First-principles data

crystal	space group	theory	result
YBiIrO5	P-1	r2SCAN+rVV10	average volume per atom 13 Å3/atom
MgHfMn2 intermetallic	Cm	DFT (r2SCAN)	density ρ 7.23 g/cm3; E_hull (compound itself excluded from the hull) 82 meV atom⁻¹; cohesive energy per atom 3.69 eV atom⁻¹; DOS at the Fermi level 0.55 per eV per atom